With DFT-r2SCAN, we obtain for a (010) slab of TlZnO(AsO₄) (#58) an E_surf of 0.54 J/m^2.
With DFT-PBEsol, we obtain for the (110) NaBa₂Y₃Ag₃Te₉ surface (#63) an E_surf of 0.39 J/m^2.